First-principles data

According to HSE06+D3, antifluorite magnesium silicide has a lattice parameter a of 6.232 Å. As measured, it has a = 6.338 Å (300 K).